Q: What does r2SCAN give for NiAs-type MoN [P63/mmc]?
A: The density ρ is 9.17 g/cm^3, the atomisation energy per atom is 5.69 eV atom⁻¹ and the density of states at the Fermi energy is 0.45 per eV per atom.
In the lab, MoN (hexagonal) shows a density of 9.18 g/cm³ (theoretical (full) density).

Task: estimate the PBE result for copper aluminate spinel.
Answer: density ρ 4.43 g/cm^3, decomposition energy (negative if stable) 63 meV/atom, atomisation energy per atom 5.50 eV atom⁻¹ and density of states at the Fermi energy 0.74 per eV per atom
Experimentally, it has a density of 4.55 g/cm³ (spinel, X-ray density).

Q: What does PBE give for Cr2LiF6 [No. 163]?
A: The density ρ is 3.68 g/cm^3, the decomposition energy (negative if stable) is 47 meV/atom, the atomisation energy per atom is 4.45 eV atom⁻¹ and the density of states at the Fermi energy is 0.31 per eV per atom.

Task: estimate the r²SCAN+rVV10 result for MnAg2Se2 [No. 164].
Answer: density ρ 6.95 g/cm^3, decomposition energy (negative if stable) 75 meV/atom, atomisation energy per atom 3.41 eV atom⁻¹ and density of states at the Fermi energy 0.00 per eV per atom

Task: estimate the r²SCAN+rVV10 result for rubidium metavanadate [No. 57].
Answer: density ρ 3.68 g/cm^3 and atomisation energy per atom 5.44 eV atom⁻¹

Task: estimate the r2SCAN result for Co2Cs7Cl6F5 [No. 123].
Answer: density ρ 4.05 g/cm^3 and atomisation energy per atom 3.55 eV atom⁻¹

Task: estimate the LDA result for V3ZrS8 [No. 164].
Answer: density ρ 4.19 g/cm^3 and density of states at the Fermi energy 0.74 per eV per atom

Task: estimate the r2SCAN result for MgPd2Sb [Fm-3m].
Answer: density ρ 8.72 g/cm^3, decomposition energy (negative if stable) 31 meV/atom, atomisation energy per atom 3.71 eV atom⁻¹ and density of states at the Fermi energy 0.30 per eV per atom

Task: estimate the r2SCAN result for AuPt3RhBa [No. 187].
Answer: density ρ 14.50 g/cm^3, atomisation energy per atom 5.11 eV atom⁻¹ and density of states at the Fermi energy 0.61 per eV per atom

Task: estimate the PBE result for manganese(II) selenide [No. 129].
Answer: density ρ 5.12 g/cm^3, atomisation energy per atom 3.67 eV atom⁻¹ and density of states at the Fermi energy 0.25 per eV per atom
Experiment gives MnSe (cubic, Fm-3m) a density of 5.45 g/cm³ (298 K). Experiment gives MnSe (α, Fm-3m) a cohesive energy of 697.5 kJ/mol, or 3.615 eV per atom (298 K, mass spectrometry).

Q: What does r²SCAN+U give for scandium chromite [No. 161]?
A: The density ρ is 4.56 g/cm^3 and the decomposition energy (negative if stable) is 39 meV/atom.

Q: What does r2SCAN give for Zr15O2 [No. 147]?
A: The density ρ is 6.52 g/cm^3, the decomposition energy (negative if stable) is 49 meV/atom, the atomisation energy per atom is 6.03 eV atom⁻¹ and the density of states at the Fermi energy is 1.03 per eV per atom.

Q: What does r²SCAN+U give for CrMn2Mg2O8 [No. 12]?
A: The density ρ is 3.96 g/cm^3 and the decomposition energy (negative if stable) is 78 meV/atom.

Q: What does r²SCAN+rVV10 give for Mn(OH)3 [P1]?
A: The density ρ is 3.40 g/cm^3 and the decomposition energy (negative if stable) is 31 meV/atom.

Q: What does r2SCAN give for VInF3 [No. 148]?
A: The density ρ is 4.30 g/cm^3, the decomposition energy (negative if stable) is 79 meV/atom and the atomisation energy per atom is 4.49 eV atom⁻¹.

Task: estimate the r2SCAN result for Na2AgSb [Cmcm].
Answer: density ρ 4.36 g/cm^3, decomposition energy (negative if stable) -49 meV/atom and atomisation energy per atom 2.34 eV atom⁻¹

Q: What does r2SCAN give for InPt4Sc2Lu [No. 166]?
A: The density ρ is 13.24 g/cm^3, the atomisation energy per atom is 5.85 eV atom⁻¹ and the density of states at the Fermi energy is 0.52 per eV per atom.

Task: estimate the r2SCAN result for CaB2C2 [I4/mcm].
Answer: density ρ 2.70 g/cm^3

Task: estimate the r2SCAN result for GaCuLi2As2 [No. 122].
Answer: density ρ 4.94 g/cm^3, decomposition energy (negative if stable) 36 meV/atom and atomisation energy per atom 3.11 eV atom⁻¹

Task: estimate the r2SCAN result for VAl2O4 [No. 74].
Answer: density ρ 4.19 g/cm^3, decomposition energy (negative if stable) 71 meV/atom and atomisation energy per atom 6.27 eV atom⁻¹

Task: estimate the r²SCAN+U result for rutile-type ferrous fluoride.
Answer: density ρ 4.24 g/cm^3
As measured, it has a density of 4.28 g/cm³ (rutile).

Q: What does r2SCAN give for Al3ScP4 [No. 215]?
A: The density ρ is 2.37 g/cm^3 and the atomisation energy per atom is 4.33 eV atom⁻¹.

Task: estimate the r²SCAN+U result for cubic strontium manganite.
Answer: density ρ 5.78 g/cm^3

Q: What does r2SCAN give for K5IO6 [No. 157]?
A: The density ρ is 3.14 g/cm^3 and the atomisation energy per atom is 3.16 eV atom⁻¹.

Task: estimate the r2SCAN result for CaSrLi [No. 107].
Answer: density ρ 1.85 g/cm^3, decomposition energy (negative if stable) 29 meV/atom, atomisation energy per atom 1.80 eV atom⁻¹ and density of states at the Fermi energy 0.94 per eV per atom

Task: estimate the r2SCAN result for ZnNiSb [No. 129] (no spin).
Answer: density ρ 8.21 g/cm^3, atomisation energy per atom 3.08 eV atom⁻¹ and density of states at the Fermi energy 0.35 per eV per atom

Q: What does r2SCAN give for KTaP2O8 [No. 12]?
A: The density ρ is 3.78 g/cm^3, the decomposition energy (negative if stable) is -6 meV/atom and the atomisation energy per atom is 5.86 eV atom⁻¹.

Q: What does r2SCAN give for RuYNaH6 [No. 216]?
A: The density ρ is 4.25 g/cm^3 and the atomisation energy per atom is 3.43 eV atom⁻¹.

Q: What does r2SCAN give for Mo2TlCs3O8 [No. 164]?
A: The density ρ is 4.84 g/cm^3, the decomposition energy (negative if stable) is 43 meV/atom and the atomisation energy per atom is 4.82 eV atom⁻¹.

Q: What does r2SCAN give for Ni21Ga2B6 [Fm-3m]?
A: The density ρ is 8.56 g/cm^3, the decomposition energy (negative if stable) is -9 meV/atom, the atomisation energy per atom is 5.13 eV atom⁻¹ and the density of states at the Fermi energy is 0.53 per eV per atom.

Task: estimate the r2SCAN result for Pa2Pt2Sn [Cmmm].
Answer: density ρ 14.74 g/cm^3, decomposition energy (negative if stable) 35 meV/atom, atomisation energy per atom 6.38 eV atom⁻¹ and density of states at the Fermi energy 0.91 per eV per atom

Task: estimate the PBE result for perovskite potassium tantalum oxide.
Answer: density ρ 6.83 g/cm^3, decomposition energy (negative if stable) -74 meV/atom and atomisation energy per atom 6.33 eV atom⁻¹
As measured, it has a density of 7.015 g/cm³ (cubic, single crystal).